DFT-r2SCAN predicts that Fe4B3 [Immm] has a largest atomic moment of 1.94 μB, a magnetisation of 1.32 T, a size of the spin polarisation at Fermi level of 11 % and a lead of parallel spins over the best other order of 24 meV per magnetic atom.
HSE06+D3 predicts that BaO [Cmcm] has a calculated least direct gap of 4.03 eV, a calculated band gap with spin-orbit coupling of 3.74 eV, a density of 6.28 g/cm³ and an energy above competing phases of 123 meV/atom. In experiments on BaO (NaCl type, Fm-3m), the smallest direct gap is 3.98 eV (single crystal, 2 K, direct gap at X point). In experiments on BaO (phase not stated), the band gap is 3.8 eV (123 to 303 K). In experiments on BaO (rock salt, Fm-3m), the density is 5.992 g/cm³ (298 K, X-ray density).
r2SCAN+rVV10 gives Ba₄BiSe₃ [Pm3̄m] a bulk modulus of 35 GPa.
DFT-r2SCAN predicts that the (11-20) surface of LaBiMgTiO6 [R3] has a surface energy of 1.25 J/m2.
r2SCAN+rVV10 gives the (011̄2) facet of BiCsO₂ [R3̄] (remark: perhaps lowered by a distortion) a surface energy of 0.27 J/m2.
derived from HSE06, and from the study of doping limits (r2SCAN, against HSE06's band edges) predicts that Ga₂S₃TeZn [P1] has a span between the two doping limits of 0.97 eV.
r2SCAN+rVV10 predicts that NiTe₄W [P2₁/m] has a volume of 25.1 Å³/atom.
r2SCAN+U predicts that MnO₆TeZn [P3̄1c] has a density of 5.92 g/cm³ and an energy above competing phases of -12 meV/atom.
DFT-r2SCAN gives CrInS₂ [P2/c] a formation energy of -0.79 eV/atom.
DFT-r2SCAN gives Sc2SnS4 [P2/m] a density of 3.46 g/cm³ and a cohesive energy of 4.96 eV/atom.
r2SCAN+rVV10 predicts that CdGeIn₂N₄ [I4̄] has a volume of 14.2 Å³/atom.
DFT-r2SCAN predicts that Ge₆TiZr₂ [Cmcm] has a net magnetic moment of 0.00 μB/atom.
DFT-r2SCAN gives B₃Co₇Tb₂ [P6/mmm] (remark: 4f moments left out) a net magnetic moment of 0.47 μB/atom. Measurements on it find a saturation moment per atom of 0.883 μB.
DFT-r2SCAN gives Cu₃Mg₅N₆Ta [C2] a shear modulus of 20 GPa and a Young's modulus of 55 GPa.
DFT-r2SCAN gives Al₂Pd [Fm3̄m] a shear modulus of 38 GPa and a Young's modulus of 103 GPa.
DFT-r2SCAN gives the (0 2 1) facet of Sn₂Zr [Cmcm] a work function of 4.41 eV.